DFT results

crystal; system; method; remark; result
amorphous SiO2 with 4.1 OH per nm²; "reaction O-H* + MoO2Cl2 → O-MoO2Cl* + HCl at a full inhibitor layer of acetylacetone (enol) (bound by Hacac → C5H7O2* + H*; 0.7 per nm²), 1.45 nm² cell, gas at 10 Pa"; transition-state theory on rev-vdW-DF2//r2SCAN+rVV10; "not checked against measurements; one patch of a glass that a learned potential made; the slab has a lower form; with estimated vibrations"; "Arrhenius activation energy of the reaction from the adsorbed state (400 °C) 0.66 eV; log10 of the rate constant of the reaction from the adsorbed state in s⁻¹ (400 °C) 7.4; log10 of the reverse rate constant in s⁻¹ (400 °C) 9.2; Arrhenius activation energy of desorption of the gaseous product (400 °C) 0.34 eV; log10 of the rate constant of desorption of the gaseous product in s⁻¹ (400 °C) 12.5; log10 of the reaction probability per collision (400 °C) -4.0"
bare Ru(0001) slab; "reaction Hf(NMe2)4 → C8H23HfN4* + H* (by C-H scission; Hf(NMe2)4 = tetrakis(dimethylamido)hafnium) at a full inhibitor layer of CF3COOH (bound by CF3COOH → C2O2F3* + ½ H2; 6.3 per nm²), lateral cell area 1.57 nm², under 10 Pa of gas"; transition-state theory on optB88-vdW//r2SCAN+rVV10; "not checked against measurements; a higher saddle may lie on the way; other bonds change too; the adsorbed precursor is ionized, so this holds only at about one per cell; the inhibitors move aside, over an unknown barrier; with estimated vibrations"; "Arrhenius activation energy of the reaction from the adsorbed state (250 °C) 3.33 eV; log10 of the rate constant of the reaction from the adsorbed state in s⁻¹ (250 °C) -23.5"
a-Si3N4 slab terminated by NH2 (4.3 nm⁻²) and NH (4.3 nm⁻²); "reaction [C2H3O2]* + Hf(MeCp)2Me2 → Me* + [C2H3O2]Hf(MeCp)2Me (Hf(MeCp)2Me2 = dimethylbis(methylcyclopentadienyl)hafnium) at a full inhibitor layer of acetic acid (bound by AcOH + NH2* → C2H3O2* + NH3; 4.3 per nm²), less one molecule per cell,, lateral cell area 1.16 nm², under 10 Pa of gas"; transition-state theory on HSE06-D3(BJ)//r2SCAN+rVV10; "not checked against measurements; crowded by its periodic images; from a constrained structure, not a true saddle; its edge-sharing tetrahedra may be unusually reactive; one patch of a glass that a learned potential made; the slab has a lower form; with estimated vibrations"; "Arrhenius activation energy of the reaction from the adsorbed state (250 °C) 1.79 eV; log10 of the rate constant of the reaction from the adsorbed state in s⁻¹ (250 °C) -5.2"
amorphous Al2O3 with 7.2 OH per nm²; "reaction O-[C6H15Si]* + MoCl5 → O-MoCl4* + [C6H15Si]Cl at a full inhibitor layer of butyl(dimethylamino)dimethylsilane (bound by SiMe2(nBu)(NMe2) + H* → SiC6H15* + C2H7N; 2.7 per nm²), 1.11 nm² cell, gas at 10 Pa"; transition-state theory on r2SCAN+rVV10; "not checked against measurements; an unconfirmed saddle; one patch of a glass that a learned potential made; the slab has a lower form; with estimated vibrations"; "Arrhenius activation energy of the reaction from the adsorbed state (400 °C) 1.80 eV; log10 of the prefactor of the reaction from the adsorbed state in s⁻¹ (400 °C) 10.3; log10 of the rate constant of the reaction from the adsorbed state in s⁻¹ (400 °C) -3.2; log10 of the reverse rate constant in s⁻¹ (400 °C) 2.6; log10 of the reaction probability per collision (400 °C) -16.0"